Simulation summary

[the study of doping limits (r2SCAN, against HSE06's band edges)] CdZnGe2Sb4 (I-4): n-type doping limit below the CBM = -0.17 eV, VBM-referenced Fermi energy at the hole-doping limit = -0.24 eV
[r²SCAN] Zr2TaRu5B2 (P4/mbm, no. 127): magnetization M = 0.00 μ_B/atom
[r²SCAN] Zr7GeO16(101) surface (P1, no. 1): surface energy γ = 1.19 J/m^2
[r2SCAN+D4] Ge4Sb2Te7 (R-3m, no. 166): formation energy = -0.06 eV/atom [experiment: formation enthalpy -134.9 kJ/mol (layered tetradymite-like, 298 K, silver-saturated, extrapolated from 455-505 K, EMF of galvanic cells)]
[r²SCAN] Ta3N5 (Cmcm): crystal density = 9.95 g/cm^3, formation energy with respect to competing phases = -114 meV atom⁻¹, cohesive energy = 7.25 eV/atom [experiment: density 9.85 g/cm³]
[r²SCAN] LaIr3Ge2 (P6/mmm, no. 191): compression modulus = 194 GPa
[the study of a defect in DD-RSH-CAM (with r2SCAN's lattice and size correction)] beta-Ga2O3 (C2/m, no. 12), Ga-site Ca: donor level below the CBM (DD-RSH-CAM) = 4.51 eV, defect acceptor level above the VBM (DD-RSH-CAM) = 1.96 eV, min(ET − EV, EC − ET) for the deepest defect level in DD-RSH-CAM = 1.96 eV
[r²SCAN] Ti2NbC2 (C2/c, no. 15), Se in dilute solid solution: enthalpy of solution of Se substituting for C = 0.35 eV, E_sol(Se_C) at the solubility limit = 2.80 eV, ΔV per Se-for-C substitution = 13.2 Å^3
[r2SCAN+rVV10] AgGe2Te3 (P-1): magnetization M = 0.00 μ_B/atom
[r²SCAN] Sr5In2Bi6(100) surface (Pbam, no. 55): adsorption energy of intact H2O (r²SCAN) = -1.05 eV
[r²SCAN] Eu5Al9 (R-3m, no. 166): shear modulus = 41 GPa, tensile modulus = 98 GPa
[r²SCAN] Rb2HgSiSe4 (I-42m), (110) surface (remark: may be polar): surface energy γ = 0.73 J/m^2